Calculated properties

the reaction AlH2(iPr-amd)* → AlH(iPr-amd)* + H* on Al-terminated Ni2Al3(10-11) (iPr-amd: N,N'-diisopropylacetamidinate) was studied in r2SCAN+rVV10//rev-vdW-DF2 (remark: this method puts whole depositions too far uphill), where its energy of reaction with all species adsorbed separately equals -0.49 eV.
the loss of one H atom from adsorbed C₂H₅ to the Ir(100) surface, leaving C₂H₄* and H* was studied in r2SCAN+rVV10//rev-vdW-DF2 (remark: not checked against measurements), where its energy of reaction with all species adsorbed separately equals -0.70 eV.
the reaction ZrF4* + Al* → ZrF3* + AlF* on Al-terminated D023-ZrAl3(110) was studied in r2SCAN+rVV10//rev-vdW-DF2 (remark: this method puts whole depositions too far uphill), where its energy of reaction with all species adsorbed separately equals 1.02 eV.
the reaction HiPr-amd* → iPr-amd* + H* on Al/Cu-terminated θ-CuAl2(101) (HiPr-amd: N,N'-diisopropylacetamidine, iPr-amd: N,N'-diisopropylacetamidinate) was studied in optB88-vdW//rev-vdW-DF2 (remark: not checked against measurements), where its energy of reaction with all species adsorbed separately equals -0.44 eV.
the Rh(CH₂CHCH₂)₃ + H → Rh(CH₂CHCH₂)₂ + CH₃CHCH₂ reaction with all species adsorbed on Rh(100) was studied in rev-vdW-DF2 (remark: this method puts whole depositions too far uphill; a bond is so stretched that an adsorbate may be little more than its pieces), where its energy of reaction with all species adsorbed separately equals -0.32 eV.
the reaction Hf(N(CH3)2)Cp(NH)* → HfCp(NH)* + N(CH3)2* on Hf/N-terminated HfN(100) was studied in RPBE//rev-vdW-DF2 (remark: this method puts whole depositions too far uphill), where its energy of reaction with all species adsorbed separately equals 0.44 eV.
Within r2SCAN+rVV10//rev-vdW-DF2, the dissociation of adsorbed (CH₃)₃CN into adsorbed CH₃C(CH₂)(CH₃)N and H on N-covered, Si-terminated tetragonal MoSi₂(112) (7.3 N nm⁻²) (cell cross-section 1.24 nm^2) (remark: not checked against measurements; the surface itself rearranges; an adsorbed state may be short-lived; the layer rearranges into a higher form than its reference, and a lower one may exist; the layer has a lower arrangement that the search missed; may include a further rebuilding of the surface) is found to have an energy of reaction with all species adsorbed separately of -0.69 eV.
the decomposition of Ni(CO)₄* to Ni(CO)₃* + CO* on the (110) face of NiAl terminated by both aluminum and nickel and carrying 12.8 Al adatoms per square nanometer (cell cross-section 0.94 nm^2) was studied in r2SCAN+rVV10//rev-vdW-DF2 (remark: this method puts whole depositions too far uphill; the surface itself rearranges; an adsorbed state may be short-lived), where its energy of reaction with all species adsorbed separately equals -0.34 eV.
Within rev-vdW-DF2//r2SCAN+rVV10, the reaction CH3* + H* → CH4(g) (recombinative desorption) at two neighbouring top atoms (In-CH3 and In-H) on (0001) surface of InN, hydrogen-terminated away from the reaction site (three-quarters of the surface atoms H-terminated, A = 1.30 nm² per cell) (remark: not checked against measurements; its electronic state is in doubt) is found to have a reaction energy to the adsorbed products, before desorption of -0.03 eV and a ΔE_des of the gaseous product of 0.18 eV.
AlH(CH₃)₂Cl* + RuCl(CO)₃* → Ru(CH₃)Cl(CO)₃* + AlH(CH₃)Cl* on RuAl(110) (Al/Ru termination) was studied in optB88-vdW//rev-vdW-DF2 (remark: this method puts whole depositions too far uphill), where its energy of reaction with all species adsorbed separately equals -0.70 eV.
the reaction N2H4* → NH2NH* + H* on Mo(110) precovered with 2.3 (EtCp) per nm² (1.75 nm² cell) was studied in rev-vdW-DF2 (remark: not checked against measurements), where its energy of reaction with all species adsorbed separately equals -1.28 eV.
the decomposition step of surface-bound cyclic C(O)CCH₂CH₂CHCCH₂CH₂ to cyclic C(O)CCHCH₂CHCCH₂CH₂ plus adsorbed H on Pt(111) was studied in r2SCAN+rVV10//rev-vdW-DF2 (remark: not checked against measurements), where its energy of reaction with all species adsorbed separately equals -0.62 eV.
Within r2SCAN on r2SCAN+rVV10 geometries, the reaction Ga-O + NH3 → Ga-NH2 + H-O of one molecule with one Ga-O bond in InGaZnO₄ in non-crystalline form (one representative site: d(Ga–O) = 1.84 Å, attacked Ga neighbors 4 O, leaving O neighbors 2 Ga + 1 Zn, ∠Ga–O–X = 118°, 122° from this bond) (remark: the same calculation in r2SCAN+rVV10 missed its lab check on reaction energies; a learned potential made the glass; other bonds change too; the search is unsure in glasses with a metal; the attacked bond doesn't fully break) is found to have a product-state energy with the free molecule plus empty glass as the zero of energy (negative = more stable) of 2.38 eV.
Within optB88-vdW//rev-vdW-DF2, the reaction CoCl2* + Si* → CoCl* + SiCl* on Co/Si-terminated CoSi(100) precovered with 13.7 Si per nm² (cell cross-section 1.17 nm^2) (remark: this method puts whole depositions too far uphill; it may split as it lands; the surface itself rearranges; the layer rearranges into a higher form than its reference, and a lower one may exist) is found to have an energy of reaction with all species adsorbed separately of -0.76 eV.
Within RPBE//r2SCAN+rVV10, the etch step *RuI + *I → RuI2(g) (the Ru is an adatom, and takes I from the terrace) on Ru(0001) with 1.0 I/nm² on the terrace (1.01 nm^2 surface supercell) (remark: not checked against measurements; its electronic state is in doubt; the initial surface has a lower form; the open-shell product is less sure) is found to have a reaction energy with the separated products as the final state of 4.15 eV.
Within RPBE//rev-vdW-DF2, CHCHC* dissociation into CHC* + CH* on the silicon-terminated (210) surface of HfSi (b < c < a setting) (remark: not checked against measurements) is found to have an energy of reaction with all species adsorbed separately of 0.67 eV.
The reaction SiH3* → SiH2* + H* (decomposition of an adsorbed fragment; the group's H moves to a surface Ge atom that is three or more bonds from its site, and its Si atom bonds to a surface Ge atom that is two bonds from its site) at the two atoms of one dimer (Ge-SiH3 and Ge-H) on otherwise clean Ge(001)-2×1 at ε∥ = −3.0% (periodic surface cell, 2.41 nm²) was studied in r2SCAN+rVV10 (remark: not checked against measurements; a state with two lone dangling bonds may have a lower, spin-polarized form), where its reaction energy equals 0.13 eV.
the reaction Hdmap* → dmap* + H* on Al/Cu-terminated η2-CuAl(001) (axes b < c < a) (Hdmap: 1-dimethylamino-2-propanol, dmap: 1-dimethylamino-2-propoxide) was studied in rev-vdW-DF2 (remark: not checked against measurements), where its energy of reaction with all species adsorbed separately equals -1.08 eV.
The etch step (*Ge)2(*SiCl)SiCl + Cl(g) → (*Ge)(*SiCl)SiCl2 + *Ge• (Cl• breaking the Si-Ge back bond, from the Si side; Ge in place of two of the site's Si neighbours) on silicon (100)-(2×1) with a single chlorine on each dimer atom (1.18 nm^2 surface supercell) was studied in HSE06-D3(BJ)//r2SCAN+rVV10 (remark: not checked against measurements; its electronic state is in doubt; without the halogen atom's spin-orbit coupling), where its reaction energy ΔEr from the isolated reactants to the product equals -1.49 eV.
Within r2SCAN+rVV10//rev-vdW-DF2, the surface reaction CH₂N_ads → CH₂_ads + N_ads on Ti₅Si₃(0001), Si/Ti termination (remark: not checked against measurements; run without spin, with rev-vdW-DF2's change with spin added; the program warned about an electronic state; an adsorbed atom has sunk below the surface) is found to have an energy of reaction with all species adsorbed separately of -2.97 eV.
SiH₂I₂* → SiHI₂* + H* on Si-terminated TaSi₂(10-12) with 11.8 Si/nm² preadsorbed (cell cross-section 1.53 nm^2) was studied in rev-vdW-DF2 (remark: not checked against measurements), where its energy of reaction with all species adsorbed separately equals -1.14 eV.
Within rev-vdW-DF2, the reaction cyclo[C(CHCH)CHCHCHCH]* → CHCHCHCHCCHCH* on Ni/Si-terminated NiSi(010) (axes b < a < c) (remark: not checked against measurements) is found to have an energy of reaction with all species adsorbed separately of 0.20 eV.